Computed values

the gas-phase dissociation SiCl(NH3)⁺ → SiCl + NH3⁺ by ωB97M-V//ωB97X-D3(BJ) (remark: not checked against measurements) -> ΔE of dissociation at 0 K 4.94 eV
BCl3 adsorbed on Si0.5Ge0.5(100) terminated by OH at every dimer Si and H at every dimer Ge, on alternating sides of the row, not dissociated, surface concentration 0.82E14 cm-2 by r²SCAN+rVV10 (remark: not checked against measurements; one random arrangement of the alloy) -> adsorption energy (negative if bound) -0.89 eV
bare RuAl(110), C atom (bonded to H and 2 C, and to Ru of the surface; one of 4 alike) of intact adsorbed CpH, coverage 1.00 per nm² by r²SCAN ΔSCF on r²SCAN+rVV10 geometries (remark: not checked against measurements) -> core-level C 1s binding-energy shift (relative to C bonded to H and 2 C in gaseous CpH, 1.35 and 1.50 Å from its heavy neighbours, after adding the adsorbate-free surface's work function) -1.57 eV, initial-state part of the C 1s shift (relative to C bonded to H and 2 C in gaseous CpH, 1.35 and 1.50 Å from its heavy neighbours, after adding the adsorbate-free surface's work function) 1.23 eV, final-state (screening) part of the C 1s shift (relative to C bonded to H and 2 C in gaseous CpH, 1.35 and 1.50 Å from its heavy neighbours, after adding the adsorbate-free surface's work function) -2.80 eV
clean TiN(100), reaction Mo(cht)(CO)3 → Mo(cht)(CO)2* + CO* (Mo(cht)(CO)3 = tricarbonyl(cycloheptatriene)molybdenum), 1.16 nm² supercell by r²SCAN+rVV10 -> Mo–C separation at the saddle point for the bond that breaks 2.45 Å, lower bound on the imaginary frequency along the reaction coordinate at the transition state 63 cm⁻¹, zero-point energy correction to the transition-state energy relative to the separated reactants -0.06 eV
fluorite-type cobalt disilicide, Li replacing Co (LiCo) by PBEsol (remark: not checked against measurements) -> ΔE_f at a hydrostatic volume change ΔV/V_0 = -1.5% 57 meV, ΔE_f at a hydrostatic volume change ΔV/V_0 = +1.5% -67 meV, change in defect formation energy at -2% biaxial strain in the (001) plane 39 meV, change in defect formation energy at +2% biaxial strain in the (001) plane -106 meV, formation energy relative to the unstrained crystal at -1% strain under [100] uniaxial stress 8 meV, formation energy relative to the unstrained crystal at +1% strain under [100] uniaxial stress -12 meV
gaseous Lu(OEt)3 by PBE0-D3(BJ) -> molecular dipole 0.19 D, energy of the highest occupied molecular orbital -7.04 eV, theoretical HOMO/LUMO gap, ΔE_H-L 5.52 eV, zero-point vibrational correction 547.0 kJ mol⁻¹, standard entropy S° at 298 K 565 J/(mol K), strongest infrared absorption peak, harmonic wavenumber 1206 cm⁻¹
hydroxylated α-Al2O3(0001), with 15.3 bridging OH per nm², gain peak (mostly the O-H stretch of OH bonded to two Al; the lower in wavenumber of 2 such) in the infrared difference spectrum (after less before, reacting groups only, field normal to the surface, 20 cm-1 line width) of the step O-H* + O-HfCl3* → (O)2HfCl2* + HCl (earlier: HfCl4 binds at O-H and loses Cl as HCl), 1.4 nm² cell by r²SCAN+rVV10 (remark: not checked against measurements; the product may have lower forms) -> IR band strength gained per cell, quoted for a single line with the same peak height 11 km/mol
a free-standing (211) film of 5 cation layers cut from antipolar orthorhombic (Pbca) HfO2, indexed on a 10.0 × 5.2 × 5.0 Å cell, with 4 H2O taken up on each face per 89 Å² cell by r²SCAN+rVV10 (remark: not checked against measurements; sensitive to the arrangement of H; the k-mesh can miss a band edge) -> EA (bulk band edge, higher-vacuum-level surface) 1.90 eV, electron affinity from the bulk CBM at the surface with the lower vacuum level 1.70 eV
amorphous Si3N4 surface with 4.3 NH2 and 4.3 NH groups per nm², surface N atom (bonded to 3 Si; 3.6 Å below the adsorbate-free surface's top heavy atom) beside intact adsorbed Sn(NMe2)4, θ = 0.86 nm⁻² by r²SCAN+rVV10 (remark: one small patch, and a learned potential made the glass; the surface is metastable, as it has a lower form; partly dissociated, with a bond stretched by over 18%; a bond of the surface opens) -> shortest N-Si bond distance 1.74 Å, longest N–Si bond 1.81 Å
Ta5GeB2 (I4/mcm, no. 140), cell and coordinates from the r²SCAN meta-GGA by r²SCAN + Boltzmann transport with a constant relaxation time (remark: this method missed its lab check on Hall coefficients for a constant mean free path) -> ordinary Hall coefficient for B ∥ a and ω_cτ ≪ 1 at 295 K (R_H < 0 for electrons) 4.88 ×10⁻¹⁰ m³/C, ordinary part of the weak-field Hall coefficient at 295 K for H//c (R_H < 0 if electron-like) 5.39 ×10⁻¹⁰ m³/C, direction-averaged ordinary low-field Hall coefficient R_H at 295 K (negative for electrons) 5.05 ×10⁻¹⁰ m³/C
CH3N(CH3)CH2C(CH3)O adsorbed on Ni/Si-terminated NiSi(111) by rev-vdW-DF2 -> change in zero-point vibrational energy (ZPVE) upon adsorption 0.11 eV, net Bader charge of the adsorbate -1.41 e, ΔΦ_ads at an area of 1.16 nm² per adsorbate -1.22 eV, ω_max of the adsorbate (harmonic) 3064 cm⁻¹
melt-quenched amorphous InGaZnO4 (quench rate 3 K/ps), O atom (bonded to 2 In and 1 Ga; 2.93 Å from the defect) at interstitial H (charge -1; as H on metal; nearest metals Ga at 1.7 Å, Zn at 1.9 Å, Ga at 2.4 Å, Ga at 2.6 Å and Ga at 3.2 Å) by LAK on r²SCAN geometries (remark: such values missed their lab check; a learned potential made the glass; usually not the lowest form at this charge) -> ¹⁷O NMR quadrupolar coupling parameter C_Q 4.59 MHz
(101)-oriented α-cristobalite SiO2 with a single-silanol surface concentration of 4.9 × 10¹⁴ cm⁻², C atom (in C4H12NO3Si; bonded to 2 H, O and Si) of the adsorbed product of the step O-SiMe2(NMe2)* + O3 → O-SiMe(NMe2)(CH2-OOOH)* (earlier: SiMe2(NMe2)2 binds at O-H and loses NMe2 as HNMe2), θ = 0.61 nm⁻² by HSE06 ΔSCF on r²SCAN+rVV10 geometries (remark: not checked against measurements; the product may have lower forms) -> C 1s BE shift referenced to C attached to 3 H and one Si in BDMADMS vapor 2.06 eV
LuPt2Si2 (I4/mmm, no. 139), cell and coordinates from the r²SCAN meta-GGA by PBEsol -> average Fermi velocity 5.85 ×10⁵ m/s
hexagonal ZnO (P63mc) with Sb substituting for 6.25% of the Zn atoms (2.6×10²¹ cm⁻³), periodic array of neutral dopants, at the undoped r2SCAN lattice, site symmetry 1, no spin-orbit coupling by LAK on r²SCAN geometries (remark: not checked against measurements; another form is close in energy, and other methods may prefer it) -> theoretical mean energy of the in-gap impurity band above the valence band maximum 0.25 eV, theoretical bottom of the impurity band in the band gap, measured from the valence band maximum 0.02 eV, theoretical upper limit of the impurity-induced band of gap states above the valence band maximum (VBM) 0.43 eV, filling factor of the impurity band within the energy gap 100 %, fraction of the in-gap impurity band localized on Sb 21 %, contribution of the atoms neighboring Sb to the in-gap impurity band 54 %
fluorinated bixbyite In2O3(111), with 3.4 F per nm², ligand transfer F* + HI → I* + HF, which hands I to a top In atom (originally bonded to 3 O and 3 F), 1.78 nm² cell by RPBE//r²SCAN+rVV10 (remark: not checked against measurements) -> binding energy of the reactant on the surface before reaction (negative if bound) 0.15 eV, energy of reaction between the separated reactants and the separated products -0.32 eV, reaction energy from the separated reactants to the adsorbed products, before desorption -0.85 eV, product desorption energy 0.52 eV
titanium (Ti) (P6_3/mmc, no. 194), B–vacancy complex, nearest neighbors of B: 12 Ti by r2SCAN -> shortest boron-titanium distance 2.69 Å, B–vacancy distance (vacancy on the nearest ideal Ti site) 0.00 Å
CHCC* → CCC* + H* on Mo(111) by RPBE//rev-vdW-DF2 -> intrinsic activation energy of the surface step, from the adsorbed reactant 1.38 eV
hydrolysis of SiF3–OSiH3 (a cluster mimicking SiO2) at the Si–O bond promoted by H3PO4(aq), 3 extra explicit H2O, [etchant] = 1 M, associative pathway by DLPNO-CCSD(T)/CBS//B3LYP-D4 plus ωB97M-V/SMD solvation (remark: this method missed its lab check) -> activation free energy at 25 °C (largest rise from the reactants or any earlier minimum) 58.5 kJ mol⁻¹, log10 of the per-bond transition state theory rate in s⁻¹ at 25 °C in 1 M etchant 2.5
LiCu2P2 (I4/mmm, no. 139), cell and coordinates from the r²SCAN meta-GGA by HSE06 + Boltzmann transport with a constant relaxation time (remark: the same calculation in r2SCAN missed its lab check on Hall coefficients for a constant mean free path) -> ordinary Hall coefficient for B ∥ a and ω_cτ ≪ 1 at 295 K (R_H < 0 for electrons) 2.58 ×10⁻¹⁰ m³/C, ordinary part of the weak-field Hall coefficient at 295 K for H//c (R_H < 0 if electron-like) 1.46 ×10⁻¹⁰ m³/C, direction-averaged ordinary low-field Hall coefficient R_H at 295 K (negative for electrons) 2.21 ×10⁻¹⁰ m³/C
gas-phase dissociative ionization e⁻ + SiMe3Cl → SiMe2Cl⁺ + CH3 + 2 e⁻ by PBE0-D3(BJ)//ωB97X-D3(BJ) (remark: not checked against measurements) -> thermodynamic threshold energy at 0 K 10.57 eV
vacuum-separated Hf0.5Zr0.5O2 (011) slab containing 8 cation planes and constructed from the non-centrosymmetric orthorhombic structure (space group Pca2_1), 3 HF adsorbed for every 37 Å² of each face, alternately stacked Hf and Zr planes, polar direction parallel to c by r²SCAN on r²SCAN+rVV10 geometries (remark: not checked against measurements; includes the effect of the field from its faces' net charge) -> surface excess energy per unit area relative to the parent crystal and gaseous HF at 0 K, averaged over both sides -0.793 J/m^2, formation energy relative to monoclinic P21/c bulk and gas-phase HF at 0 K -177.3 meV per cation
model native oxide of Mo: a-MoO3, 4.1 OH nm⁻², reaction Ru(C6H6)(chd) → C12H13Ru* + H* (by C-H scission; Ru(C6H6)(chd) = (benzene)(1,3-cyclohexadiene)ruthenium), lateral cell area 1.46 nm², under 10 Pa of gas by transition-state theory on HSE06-D3(BJ)//r²SCAN+rVV10 (remark: r2SCAN+rVV10 missed its lab check on sticking probabilities; a lower path may exist; an upper limit; its electronic state is in doubt; one patch of a glass that a learned potential made; with estimated vibrations) -> log10(k/s⁻¹) from the adsorbed state at 250 °C -0.3
Al0.75Sc0.25N (wurtzite), Y content 12.5% of cation sites, zero pressure, one Al30Sc12Y6N48 SQS by r2SCAN -> v_L along c at constant D 8.34 km/s
stepped H-terminated 4H-SiC(000-1) surface with bilayer-high steps, reaction SiH2Cl2(g) + H* → SiH2Cl* + HCl(g) (exchange with a surface group; the two bonds swap partners) at a surface Si atom at a step's edge, 2.62 nm² surface cell by transition-state theory on r²SCAN+rVV10 (remark: not checked against measurements; a higher saddle may lie on the way) -> log10 r (r in s⁻¹ per free site), from the gas phase at 1 Torr and 1100 °C -5.2, log10 r (r in s⁻¹ per free site), from the gas phase at 1 Torr and 1350 °C -3.9, log10 r (r in s⁻¹ per free site), from the gas phase at 1 Torr and 1600 °C -3.0
a shorted capacitor of wurtzite Al0.67Sc0.33N (0001) between Al(111) electrodes, 8 cation planes thick, ordered alloy with zigzag chains of the rarer cation, fcc Al strained to fit the film, abrupt single-domain model, with 1 N removed and 1 O added for each outermost cation at its top interface, polarized toward the top interface by TASK on r²SCAN+rVV10 geometries (remark: not checked against measurements; an electrode reconstructed; carriers spilled into the film in r2SCAN+rVV10, so barriers and fields reflect a pinned band edge, not the interface) -> electric field across the film thickness (negative when opposing the polarisation) -7.9 MV/cm
Al2O3 layer on the (0001) surface of Al0.25Ga0.75N, Al atom (bonded to 5 O at 1.83 to 1.91 Å; 4.2 Å into the amorphous Al2O3 from the interface at the Ga face (0001) of Al0.25Ga0.75N) in a stack by HSE06 (remark: one small model of the interface; the glass has partly ordered) -> ground-state intrinsic atomic orbital charge q_IAO of Al 1.31 e
gas-phase reaction P(OMe)3 + H2O → P(OH)(OMe)2 + MeOH by ωB97M-V//PBE0-D3(BJ) (remark: not checked against measurements; the barrier from the reactants' complex may be much higher) -> Δ‡H (one step, 298 K, from separated reactants) 152.1 kJ mol⁻¹, apparent Gibbs free energy barrier of the single step at 298 K and 1 bar, relative to infinitely separated reactants 201 kJ mol⁻¹, apparent Gibbs free energy barrier of the single step at 500 K and 1 bar, relative to infinitely separated reactants 234 kJ mol⁻¹, apparent Gibbs free energy barrier of the single step at 700 K and 1 bar, relative to infinitely separated reactants 266 kJ mol⁻¹
Σ83 (119)[1-10] symmetric tilt grain boundary in rock-salt ZrN by RPBE (remark: not checked against measurements; the cut leaves faces that lie above the crystal's plain ones) -> W_sep (work of separation) 1.08 J/m^2
RhCl(CO)2 + AlCl3 → AlCl4 + Rh(CO)2 reaction with all species adsorbed on Al/Rh-terminated RhAl(110) by optB88-vdW//rev-vdW-DF2 (remark: the same calculation in rev-vdW-DF2 missed its lab check; a lower path, on which other bonds change too, may exist; only an estimate, as no saddle converged) -> E_act vs. separately adsorbed reactants 0.17 eV
Ir monomer on Ru(10-10) by RPBE (remark: the same calculation in r2SCAN+rVV10 missed its lab check on metal adatoms; the program warned about an electronic state; the slab's magnetism may be an artefact) -> adsorption energy relative to the free atom (negative = bound) -5.998 eV
displacement of H2O from [Cr(NH3)2(H2O)4]³⁺ by NH3 to form [Cr(NH3)3(H2O)3]³⁺ in aqueous solution by ωB97M-V/C-PCM//B3LYP-D4 with no outer waters (remark: the same calculation in ωB97M-V/SMD missed its lab check) -> log₁₀ K_bind (25 °C) 7.5